Simulation summary

[transition-state theory on rev-vdW-DF2//r²SCAN+rVV10] amorphous HfO2 with 6.7×10¹⁴ OH/cm², reaction O-H* + HfCl4 → O-HfCl3* + HCl at a full inhibitor layer of p-toluidine (bound by toluidine + OH* → C7H8N* + H2O; 4.2 per nm²), 1.19 nm² cell, gas at 10 Pa (remark: not checked against measurements; an unconfirmed saddle; one patch of a glass that a learned potential made; other bonds change too; with estimated vibrations): log10 of the net rate per site in s⁻¹, ignoring competing reactions (150 °C) = -20.7, log10 of the net rate per site in s⁻¹, ignoring competing reactions (250 °C) = -17.0, log10 of the net rate per site in s⁻¹, ignoring competing reactions (350 °C) = -14.4